Simulation summary

| formula | symmetry | system | functional | remark | E_surf [J/m^2] |
|---|---|---|---|---|---|
| Sr2Ca2SbBiO(1 0 0) | I4mm | 11.9-Å-thick slab | r2SCAN | - | 0.98 |
| NbNiSi(0 0 1) | Pnma | 7.0-Å-thick slab | PET-OMat-S (machine-learned potential) | - | 2.53 |
| MoRh4Pt4(1 0 0) | I4/mmm | 16.3-Å-thick slab | PBEsol | - | 2.72 |
| NiTi2O5(0 0 1) | Cmcm | 4.9-Å-thick slab | rigid-ion Morse (force field) | - | 1.47 |
| fluorite-type PtAl2(3 1 1) | Fm-3m | 14.2-Å-thick slab | HSE06 | doubtful: it includes the strain energy of another functional's geometry | 1.80 |
| V4NiGa | Cmmm | (010) surface, 6.2 Å film | HSE06 | doubtful: it includes the strain energy of another functional's geometry | 3.78 |
| AuSbS2(0 0 1) | P-1 | 11.9-Å-thick slab | r2SCAN | - | 0.20 |
| In2SeS | P2/m | (100) surface, 9.3 Å film | HSE03+SOC | doubtful: it includes the strain energy of another functional's geometry | 0.44 |